Calculated properties

compound & space group & case & method & result \\
\hline
Ba$_{4}$NpPu$_{3}$O$_{12}$ & R$\bar{3}$, No. 148 & 237Np Mössbauer effect & DFT-r2SCAN & isomer shift (IS) at the Np site relative to NpAl$_{2}$ -10 mm/s \\
Tl$_{3}$Cr$_{2}$NpSe$_{6}$ & C2/m, No. 12 & 237Np Mössbauer effect & r2SCAN+rVV10 & isomer shift (IS) at the Np site relative to NpAl$_{2}$ 12 mm/s \\
Cs$_{3}$Ho$_{3}$NpS$_{8}$ & R$\bar{3}$m, No. 166 & 237Np Mössbauer effect & r2SCAN+rVV10 & isomer shift (IS) at the Np site relative to NpAl$_{2}$ -5 mm/s \\
Rb$_{2}$NaNpCl$_{6}$ & P2$_{1}$/c, No. 14 & 237Np Mössbauer effect & DFT-r2SCAN & isomer shift (IS) at the Np site relative to NpAl$_{2}$ 29 mm/s \\
CsCuNpSe$_{3}$ & Cmcm, No. 63 & 237Np Mössbauer effect & r2SCAN+rVV10 & isomer shift (IS) at the Np site relative to NpAl$_{2}$ 3 mm/s \\
NpBrCl$_{2}$ & Cc, No. 9 & 237Np Mössbauer effect & DFT-r2SCAN & isomer shift (IS) at the Np site relative to NpAl$_{2}$ 30 mm/s \\
Ba$_{2}$NpRuO$_{6}$ & Fm$\bar{3}$m, No. 225 & 237Np Mössbauer effect & DFT-r2SCAN & isomer shift (IS) at the Np site relative to NpAl$_{2}$ -18 mm/s; quadrupolar coupling constant at the Np nucleus 0.00 mm/s \\
NaPb2NpO6 & P21/c & 237Np Mössbauer spectrum & DFT-r2SCAN & isomer shift (IS) at the Np site relative to NpAl$_{2}$ -81 mm/s; quadrupolar coupling constant at the Np nucleus -99.60 mm/s; EFG tensor eigenvalue V$_{zz}$ for Np -50.9 ×10²¹ V/m²; asymmetry parameter of the electric field gradient at Np 0.95 \\
Cs$_{2}$MnNp$_{2}$Se$_{6}$ & C2/m, No. 12 & 237Np Mössbauer effect & r2SCAN+rVV10 & isomer shift (IS) at the Np site relative to NpAl$_{2}$ 1 mm/s \\
K$_{4}$NpPu$_{3}$S$_{8}$ & R$\bar{3}$m, No. 166 & 237Np Mössbauer effect & r2SCAN+rVV10 & isomer shift (IS) at the Np site relative to NpAl$_{2}$ 21 mm/s \\
K$_{2}$NpPuS$_{4}$ & P2/m, No. 10 & 237Np Mössbauer effect & r2SCAN+rVV10 & isomer shift (IS) at the Np site relative to NpAl$_{2}$ 21 mm/s \\
Tl3U2NpSe6 & C2/m & 237Np Mössbauer spectrum & r2SCAN+rVV10 & isomer shift (IS) at the Np site relative to NpAl$_{2}$ 24 mm/s \\
Cs$_{5}$NpSe$_{6}$ & C2/m, No. 12 & 237Np Mössbauer effect & r2SCAN+rVV10 & isomer shift (IS) at the Np site relative to NpAl$_{2}$ -25 mm/s \\
LiNpTiS$_{4}$ & Imma, No. 74 & 237Np Mössbauer effect & DFT-r2SCAN & isomer shift (IS) at the Np site relative to NpAl$_{2}$ 9 mm/s \\
NpRh$_{2}$Si$_{2}$ & I4/mmm, No. 139 & 237Np Mössbauer effect & DFT-r2SCAN & isomer shift (IS) at the Np site relative to NpAl$_{2}$ 12 mm/s \\
Na$_{4}$Cr$_{3}$NpS$_{8}$ & R$\bar{3}$m, No. 166 & 237Np Mössbauer effect & DFT-r2SCAN & isomer shift (IS) at the Np site relative to NpAl$_{2}$ 6 mm/s \\
CsScNpS5 & Cmcm & 237Np Mössbauer spectrum & r2SCAN+rVV10 & isomer shift (IS) at the Np site relative to NpAl$_{2}$ 1 mm/s \\